crystal & symmetry & method & mean electron mass [m_e] \\
\hline
Ca2SiGeO6 & Fm-3m & HISS & 0.34 \\